- W-Zn compound WZn6 (Fm-3m, #225), Ag at the Zn position (Ag_Zn), site fraction 1/24: r2SCAN substitution energy 1.2 eV
- Ag2GeSeTe2 (Cm, #8), B at the Ge position (B_Ge), site fraction 1/6: mBEEF (remark: doubtful: it includes the strain energy of another functional's geometry) substitution energy 1.2 eV
- ScAlO3 perovskite (Pnma), La substituting for Sc, 1 in 8: r2SCAN+rVV10 substitution energy 1.4 eV
- La-Rh-Zn compound LaRh2Zn5 (Immm, #71), In at the Zn position (In_Zn) (9-fold site), site fraction 1/20: WC (remark: doubtful: it includes the strain energy of another functional's geometry) substitution energy 0.0 eV
- Pb3S2Se (P4/mmm, #123), Al at the Pb position (Al_Pb) (next to 5 S and 1 Se), site fraction 1/12: PBEsol (remark: doubtful) substitution energy -0.3 eV
- ZrSnS2Se2 (P-1, #2), Al at the Sn position (Al_Sn), site fraction 1/4: HSE06+D3(BJ) (remark: doubtful: it includes the strain energy of another functional's geometry) substitution energy -0.5 eV
- yttrium cobalt germanide (Y2Co3Ge) (R-3m, #166), Sc at the Y position (Sc_Y), site fraction 1/8: HSE06 substitution energy -0.4 eV
- Mg-Rh-Cu compound Mg5Rh6Cu (C2/m, #12), Au at the Rh position (Au_Rh) (next to 2 Cu, 6 Mg and 6 Rh), site fraction 1/12: vdW-DF3-opt1 (remark: doubtful: it includes the strain energy of another functional's geometry) substitution energy -0.7 eV